Simulation summary

According to DFT (PBEsol), WNbSi$_{2}$ (Immm) (in the unit cell of TiNbSi$_{2}$) has a density of states within about 0.2 eV of the Fermi level of 0.588 states/eV per atom, a mean Fermi velocity of 6.803 10⁵ m/s, a shear modulus (Hill average) of 59.70 GPa, a Young's modulus (Hill average) of 162.9 GPa, a Poisson's ratio (Hill average) of 0.364 and a longitudinal speed of sound in a polycrystal of 5.479 km/s.
At the DFT (PBEsol) level, ordered In$_{0.5}$Al$_{1.5}$O$_{3}$ (R3) shows a calculated band gap of 3.6 eV.
At the DFT (PBE) level, Ta3Mo2C5 (Immm) (+2% biaxial strain in the (100) plane) shows a volume of 11 Å³ per atom.
At the hybrid DFT (HSE06) level, an isolated sheet of GeSc$_{2}$S$_{2}$Te$_{2}$ (biaxial in-plane strain ε = +1%) shows a calculated band gap of 0.0 eV.
According to DFT (PBEsol), ZrSi$_{2}$N$_{4}$ (Cc) has a density of 4.503 g/cm³, a mean distance to the nearest neighbour of 1.765 Å, a lattice constant a of 6.208 Å, a lattice constant b of 9.652 Å, a lattice constant c of 5.710 Å and a β of the conventional cell of 118.7 °.
According to DFT (PBEsol), ordered LuIn$_{0.5}$Ga$_{0.5}$O$_{3}$ (P$\bar{3}$m1) (in the unit cell of Sc$_{2}$InGaO$_{6}$) has a mean distance to the nearest neighbour of 2.067 Å and a mean distance from the Lu site to its 5 nearest neighbours of 2.037 Å.
According to DFT (PBE), Ti$_{3}$Ta$_{3}$Al$_{2}$C$_{4}$ (P$\bar{3}$m1) (biaxially strained by +0.8% in the (11$\bar{2}$0) plane) has a lattice constant c of 19.09 Å, a density of 8.223 g/cm³, a mean distance to the nearest neighbour of 2.277 Å, a shortest distance from C to its first shell of neighbours of 2.088 Å, a longest distance from C to its first shell of neighbours of 2.237 Å and a strain normal to the (11-20) plane of -0.375 %.
According to DFT (PBEsol), Sn$_{3}$C$_{5}$ (P$\bar{4}$3m) has a density of states at the Fermi level of 0.139 states/eV per atom.